We ran DD-RSH-CAM on Gd on Pb's site in galena (PbS) (Fm-3m) and found that its distance between Gd and its nearest neighbor S in the +1 charge state is 2.80 Å and its off-center displacement of Gd (charge state +1) is 0.00 Å.